CaIrSn, (100)-oriented slab, about 11 Å thick, orientation given in the ordered crystal's axes, with lanthanum in place of the outermost calcium; r2SCAN; vacuum work function 3.05 eV
(001)-oriented MoNb$_{10}$ surface (C2/m), 12.3 Å thick; PBEsol; vacuum work function 3.86 eV
MoPdPt, (110)-oriented slab, ~11 Å thick, indexed on the ordered crystal's axes; HSEsol; vacuum work function 5.29 eV
CoCuSn$_{4}$, (11$\bar{2}$0)-oriented slab, approximately 9 Å thick, {110} in cubic notation, with aluminum replacing the outermost tin; PBEsol; vacuum work function 4.34 eV
Se$_{8}$V$_{3}$W (Cm), two-dimensional crystal, 1-layer; r2SCAN+rVV10; vacuum work function 5.73 eV
(110)-oriented CaSr$_{3}$Zn$_{2}$ surface (P4mm), 5.4 Å thick; r2SCAN+SOC; vacuum work function 2.65 eV
(100)-oriented Cu$_{3}$HfTi surface (P4/nmm), 7.9 Å thick; LDA; vacuum work function 3.64 eV
(110)-oriented CrO$_{4}$Pd surface (I4$_{1}$md), 8.9 Å thick; r2SCAN+rVV10; vacuum work function 6.59 eV
Hf2As (P-62m), (10-10) surface, 12.5 Å film; HSE12; vacuum work function 3.95 eV
ZrNbN (P4/nmm), (101) surface, 9.1 Å film; vdW-DF3-opt1; vacuum work function 4.08 eV
V2MoAu, (100) film, about 9 Å thick (on the ordered crystal's own axes), with Pt for the outermost Au; PBEsol; vacuum work function 4.14 eV
(110)-oriented La$_{2}$Mg$_{3}$Sr surface (P4/mmm), 5.6 Å thick; HSE06; vacuum work function 3.12 eV
(101)-oriented Hf$_{4}$ScZn$_{5}$ surface (P4/mmm), 9.6 Å thick; OFR2; vacuum work function 3.86 eV
(001)-oriented Ni$_{2}$Si$_{4}$Ti$_{3}$ surface (C2/m), 6.8 Å thick; r2SCAN+rVV10; vacuum work function 4.13 eV
TiHg, (101) film, about 14 Å thick, with Pd for the outermost Hg; r2SCAN (remark: doubtful); vacuum work function 4.03 eV
(110)-oriented Heusler Pd$_{2}$SnTi surface (Fm$\bar{3}$m), 9.0 Å thick; TM; vacuum work function 4.42 eV